Calculated properties

MgO (magnesium monoxide), (Li$_\text{Mg}$–V$_\text{O}$) defect complex, charge 0, spin 1/2, about C4v symmetry, nucleus: Mg with 5 O at 2.03 to 2.09 Å, with the most spin by DD-PBE0 on HSE06 geometries → C$_Q$(²⁵Mg) 5.15 MHz, Voronoi atomic spin population ρ 0.154 electrons
HfZrO4 (Pc), C on O's site next to Mg on Hf's site, polar orthorhombic phase, Hf and Zr in alternate (001) planes, charge -1, spin 1/2, on the O site with 2 Hf and 1 Zr at a mean 2.11 Å, about C1 symmetry, nucleus: Mg with 6 O at 1.96 to 2.44 Å and 1 C at 2.33 Å, part of the defect, 2.33 Å from the atom with the most spin by DD-PBE0 on HSE06 geometries → C$_Q$(²⁵Mg) -8.59 MHz, Voronoi atomic spin population ρ 0.015 electrons
corundum (aluminum(III) oxide), (C$_\text{Al}$–Mg$_\text{Al}$) defect complex, charge +3, spin 3/2, about C1 symmetry, nucleus: Mg with 6 O at 1.94 to 2.11 Å, part of the defect, 3.57 Å from the atom with the most spin by PBEsol on HSE06 geometries (remark: the ground state is unsure) → C$_Q$(²⁵Mg) 9.93 MHz, Voronoi atomic spin population ρ 0.000 electrons
anatase titanium(IV) oxide, (Mg$_\text{Ti}$–N$_\text{O}$) defect complex, charge 0, spin 1/2, about Cs symmetry, nucleus: Mg with 5 O at 1.95 to 2.09 Å, part of the defect, 2.71 Å from the atom with the most spin by r2SCAN on HSE06 geometries → C$_Q$(²⁵Mg) 10.3 MHz, Voronoi atomic spin population ρ -0.001 electrons
AlN (aluminium nitride), (Mg$_\text{Al}$–V$_\text{Al}$) defect complex, charge 0, spin 1, about Cs symmetry, nucleus: Mg with 4 N at 2.01 to 2.06 Å, part of the defect, 3.11 Å from the atom with the most spin by r2SCAN on HSE06 geometries (remark: the ground state is unsure; may be spin-contaminated) → C$_Q$(²⁵Mg) 5.85 MHz, Voronoi atomic spin population ρ -0.001 electrons
beta-gallium sesquioxide, (Mg$_\text{Ga}$–Mg$_\text{Ga}$) defect complex, charge +1, spin 3/2, on the Ga site with 6 O at a mean 2.00 Å and the Ga site with 6 O at a mean 2.00 Å, about C1 symmetry, nucleus: Mg with 6 O at 1.97 to 2.15 Å, part of the defect, 2.15 Å from the atom with the most spin by HSE06 → C$_Q$(²⁵Mg) -10.0 MHz, η 0.78, Voronoi atomic spin population ρ -0.008 electrons, s-projected spin magnetization within the atom's PAW sphere -0.002 electrons, integrated p spin density inside the atomic PAW sphere -0.002 electrons, N$_d$↑ − N$_d$↓ in the atom's PAW sphere -0.001 electrons
zinc-blende GaP (F-43m), Mg on Ga's site next to a vacancy of P, charge +1, spin 1/2, about C3v symmetry, nucleus: Mg with 3 P at 2.46 Å, part of the defect, 3.95 Å from the atom with the most spin by DD-PBE0 on HSE06 geometries (remark: this charge is never the stable one) → C$_Q$(²⁵Mg) 17.8 MHz, Voronoi atomic spin population ρ 0.140 electrons
zinc-blende boron nitride, (C$_\text{B}$–Mg$_\text{B}$) defect complex, charge +1, spin 1/2, about Cs symmetry, nucleus: Mg with 4 N at 1.83 to 1.85 Å, part of the defect, 1.85 Å from the atom with the most spin by DD-PBE0 on HSE06 geometries → C$_Q$(²⁵Mg) 12.6 MHz, Voronoi atomic spin population ρ 0.028 electrons